DFT results

Formula & Space group & Method & Remark & Result \\
\hline
AlBS3 & Cmc21 & r2SCAN+rVV10 & - & exfoliation energy (E_exf) 17.7 meV/Å^2; exfoliation energy 32 meV per atom; IE (monolayer) 6.71 eV; monolayer electron affinity χ 4.11 eV; monolayer thickness excluding van der Waals radii 6.49 Å \\
trigonal AsTeBr & P3m1 & r2SCAN+rVV10 & - & exfoliation energy (E_exf) 21.9 meV/Å^2; exfoliation energy 98 meV per atom; ΔV_vac across the monolayer 1.28 eV; monolayer thickness excluding van der Waals radii 3.31 Å \\
SnO & Cmce & r2SCAN+rVV10 & - & exfoliation energy (E_exf) 24.4 meV/Å^2; exfoliation energy 71 meV per atom; IE (monolayer) 5.55 eV \\
rhombohedral CuAlP₂Se₆ & R3 & r2SCAN+rVV10 & - & exfoliation energy (E_exf) 18.0 meV/Å^2; exfoliation energy 62 meV per atom; ΔV_vac across the monolayer 0.51 eV; monolayer thickness excluding van der Waals radii 3.37 Å \\
rhombohedral Pb₂SeBr₂ & R3̄m & r2SCAN+rVV10 & - & exfoliation energy (E_exf) 12.2 meV/Å^2; exfoliation energy 40 meV per atom; exfoliation energy relative to a lower-energy bulk stacking 12.4 meV/Å^2; IE (monolayer) 6.60 eV \\
trigonal Li₂SeBr₆ & P3̄1m & r2SCAN+rVV10 & - & exfoliation energy (E_exf) 11.7 meV/Å^2; exfoliation energy 49 meV per atom; exfoliation energy relative to a lower-energy bulk stacking 12.8 meV/Å^2; IE (monolayer) 7.54 eV \\
orthorhombic RuOCl₂ & Immm & r2SCAN+rVV10 & - & exfoliation energy (E_exf) 17.6 meV/Å^2; exfoliation energy 57 meV per atom; IE (monolayer) 6.35 eV; monolayer electron affinity χ 5.45 eV \\
trigonal ZnB₂C₈N₈ & P3̄m1 & r2SCAN+rVV10 & - & exfoliation energy (E_exf) 24.8 meV/Å^2; exfoliation energy 63 meV per atom; IE (monolayer) 10.07 eV; monolayer electron affinity χ 4.36 eV \\
monoclinic HfSe₃ & P2₁/m & r2SCAN+rVV10 & - & exfoliation energy (E_exf) 20.6 meV/Å^2; exfoliation energy 52 meV per atom; IE (monolayer) 5.60 eV \\
hexagonal Pd₂SbTe₂ & P6₃/mmc & r2SCAN+rVV10 & - & exfoliation energy (E_exf) 38.7 meV/Å^2; exfoliation energy 112 meV per atom; single-layer electronic density of states at the Fermi energy 0.48 per eV per atom; work function W of the 2D sheet 4.99 eV; monolayer thickness excluding van der Waals radii 5.45 Å \\
orthorhombic Rb(H₂)(SeH) & Pmc2₁ & r2SCAN+rVV10 & The exfoliation energy lies outside the usual range, so it may be wrong & exfoliation energy (E_exf) 3.9 meV/Å^2; exfoliation energy 10 meV per atom; rigid-layer exfoliation energy 4.8 meV/Å^2; exfoliation energy relative to a lower-energy bulk stacking 8.5 meV/Å^2; IE (monolayer) 4.45 eV \\
BiSn3Se6 & P21/m & r2SCAN+rVV10 & - & exfoliation energy (E_exf) 29.9 meV/Å^2; exfoliation energy 92 meV per atom; single-layer electronic density of states at the Fermi energy 0.24 per eV per atom; work function W of the 2D sheet 4.56 eV; monolayer thickness excluding van der Waals radii 10.46 Å \\
Ca4S3 & R-3m & r2SCAN+rVV10 & - & exfoliation energy (E_exf) 99.1 meV/Å^2; exfoliation energy 195 meV per atom; single-layer electronic density of states at the Fermi energy 0.49 per eV per atom; work function W of the 2D sheet 3.90 eV; monolayer thickness excluding van der Waals radii 9.93 Å \\
C10H8Cl2MnN2 & Pban & r2SCAN+rVV10 & - & exfoliation energy (E_exf) 19.9 meV/Å^2; exfoliation energy 36 meV per atom; IE (monolayer) 4.42 eV; monolayer electron affinity χ 3.59 eV; monolayer thickness excluding van der Waals radii 4.12 Å \\
GeOSe & P21/c & r2SCAN+rVV10 & - & exfoliation energy (E_exf) 13.0 meV/Å^2; exfoliation energy 38 meV per atom; exfoliation energy relative to a lower-energy bulk stacking 13.5 meV/Å^2; IE (monolayer) 6.56 eV \\
rhombohedral AuSn₄As₃ & R3m & r2SCAN+rVV10 & - & exfoliation energy (E_exf) 12.8 meV/Å^2; exfoliation energy 23 meV per atom; exfoliation energy relative to a lower-energy bulk stacking 32.0 meV/Å^2; single-layer electronic density of states at the Fermi energy 0.23 per eV per atom; ΔV_vac across the monolayer 0.18 eV \\